Calculated properties

Task: estimate the r2SCAN+U result for MnV<sub>3</sub>P<sub>4</sub>O<sub>16</sub> (space group No. 6).
Answer: electron band mass 6.20 m0